Simulation summary

| Crystal | Symmetry | Case | Theory | Remark | log10 of the equilibrium concentration of dissolved Cl in atoms per host atom at 100 °C | log10 of the equilibrium concentration of dissolved Cl in atoms per host atom at 400 °C | log10 of the equilibrium concentration of dissolved Cl in atoms per host atom at 800 °C |
|---|---|---|---|---|---|---|---|
| cubic ZrN | Fm-3m | Cl interstitial defect (Cl(i)), Cl on the N site with the host atom pushed off it, p(HCl) = p(H2) = 1 bar, assuming no compound formation | r2SCAN+rVV10 on rescaled r2SCAN geometries | not checked against measurements; the small cell strains the interstitial, raising its energy | -102.9 | -59.2 | -38.8 |
| cubic Pd | Fm-3m | Cl interstitial defect (Cl(i)), P_Cl2 = 1 bar, solid solution only, compounds not considered | PBEsol on rescaled r2SCAN geometries | not checked against measurements; run without spin, though r2SCAN would give the crystal moments | -50.2 | -30.0 | -20.6 |
| cubic Mo | Im-3m | bound vacancy–chlorine pair, equilibrated vacancies, P_HCl = P_H2 = 1 bar, provided no compound phase forms | PBEsol on rescaled r2SCAN geometries | not checked against measurements | -52.3 | -30.7 | -20.6 |
| tetragonal Ru2Al3 | I4/mmm | Cl interstitial defect (Cl(i)), P_HCl = P_H2 = 1 bar, solid solution only, compounds not considered | RPBE on rescaled r2SCAN geometries | not checked against measurements | -78.2 | -45.9 | -30.9 |
| cubic Ta | Im-3m | Cl interstitial defect (Cl(i)), P_Cl2 = 1 bar, solid solution only, compounds not considered | r2SCAN+rVV10 on rescaled r2SCAN geometries | not checked against measurements | -22.4 | -14.4 | -10.7 |
| tetragonal CuAl2 | I4/mcm | Cl interstitial defect (Cl(i)), P_Cl2 = 1 bar, solid solution only, compounds not considered | RPBE on rescaled r2SCAN geometries | not checked against measurements | -23.4 | -15.2 | -11.3 |
| cubic Pt | Fm-3m | bound vacancy–chlorine pair, equilibrated vacancies, P_Cl2 = 1 bar, provided no compound phase forms | DFT (r2SCAN) | not checked against measurements; run without spin, though r2SCAN would give the crystal moments | -38.7 | -23.0 | -15.6 |
| cubic TaC | Fm-3m | Cl interstitial defect (Cl(i)), Cl on the C site with the host atom pushed off it, p(HCl) = p(H2) = 1 bar, assuming no compound formation | DFT (r2SCAN) | not checked against measurements; the small cell strains the interstitial, raising its energy | -127.3 | -72.6 | -47.1 |
| cubic TiN | Fm-3m | Cl interstitial defect (Cl(i)), Cl_N plus the kicked-out N atom, p_Cl2 = 1 bar, competing compounds not considered | RPBE on rescaled r2SCAN geometries | not checked against measurements; the small cell strains the interstitial, raising its energy | -115.5 | -65.8 | -42.7 |
| cubic W | Im-3m | Cl interstitial defect (Cl(i)), P_Cl2 = 1 bar, solid solution only, compounds not considered | RPBE on rescaled r2SCAN geometries | not checked against measurements | -117.4 | -67.1 | -43.7 |